First-principles data

DyNi₂Si₂ (space group I4/mmm, no. 139), (100) face, 5.9 Å film by PBEsol -> mean distance to the nearest neighbour 2.370 Å, distance between the film's outermost nuclei 4.126 Å, shortest distance between two atoms 2.186 Å
AgGaO₂ (silver gallate) (space group Pna2₁, no. 33), (100) face, 10.9 Å film by r²SCAN -> mean distance to the nearest neighbour 1.916 Å, distance between the film's outermost nuclei 9.761 Å, shortest distance between two atoms 1.775 Å
Mn₂O₇Ta₂ (space group C2/m, no. 12), (110) face, 10.5 Å film by HSE06 (remark: not the ground state) -> mean distance to the nearest neighbour 1.922 Å, distance between the film's outermost nuclei 9.414 Å, shortest distance between two atoms 1.839 Å
YScAs (space group P4/nmm), (101) surface, 14.4 Å film by r²SCAN -> mean distance to the nearest neighbour 2.874 Å, distance between the film's outermost nuclei 13.12 Å, shortest distance between two atoms 2.776 Å
Ag₃Te (space group P6₃/mmc, no. 194), (10-11) face, 10.6 Å film by r²SCAN -> mean distance to the nearest neighbour 2.808 Å, distance between the film's outermost nuclei 8.918 Å, shortest distance between two atoms 2.781 Å
Sc5Ni4Zn (space group P4/mmm), (110) surface, 8.9 Å film by r²SCAN -> mean distance to the nearest neighbour 2.597 Å, distance between the film's outermost nuclei 7.037 Å, shortest distance between two atoms 2.501 Å
PbSn2SSe2 (space group I4/mmm), (110) surface, 11.8 Å film by PBEsol -> mean distance to the nearest neighbour 2.732 Å, distance between the film's outermost nuclei 8.790 Å, shortest distance between two atoms 2.715 Å
AsCNbZr (space group P-3m1, no. 164), (11-20) face, 5.0 Å film by r²SCAN -> mean distance to the nearest neighbour 2.289 Å, distance between the film's outermost nuclei 3.952 Å, shortest distance between two atoms 2.120 Å
BaBiHgNa (space group F-43m, no. 216), (110) face, 14.1 Å film by HSE06 -> mean distance to the nearest neighbour 3.422 Å, distance between the film's outermost nuclei 12.16 Å, shortest distance between two atoms 3.253 Å
TaNi4Al5 (space group P4/mmm), (110) surface, 4.0 Å film by r²SCAN -> mean distance to the nearest neighbour 2.461 Å, distance between the film's outermost nuclei 2.184 Å, shortest distance between two atoms 2.418 Å
Au5Cu4, (001) film, about 7 Å thick, with Ag for the outermost Au by PBEsol -> mean distance to the nearest neighbour 2.576 Å, height between the outermost atoms 5.557 Å
Si2CSn (space group Fmm2), (100) surface, 9.2 Å film by r²SCAN -> mean distance to the nearest neighbour 1.943 Å, distance between the film's outermost nuclei 8.010 Å, shortest distance between two atoms 1.785 Å
MoNb₂V (space group Fm-3m, no. 225), (110) face, 8.9 Å film by r²SCAN -> mean distance to the nearest neighbour 2.664 Å, distance between the film's outermost nuclei 6.639 Å, shortest distance between two atoms 2.648 Å
Ca₂Cu₂Ga (space group C2/c, no. 15), (100) face, 13.7 Å film by r²SCAN -> mean distance to the nearest neighbour 2.651 Å, distance between the film's outermost nuclei 12.10 Å, shortest distance between two atoms 2.398 Å
CrAl3 (space group P63/mmc), (0001) surface, 6.8 Å film by PBEsol -> mean distance to the nearest neighbour 2.640 Å, distance between the film's outermost nuclei 4.706 Å, shortest distance between two atoms 2.583 Å
Mg2CdS2Se (space group Cmc21), (100) surface, 12.3 Å film by HSE06 -> mean distance to the nearest neighbour 2.441 Å, distance between the film's outermost nuclei 10.72 Å, shortest distance between two atoms 2.355 Å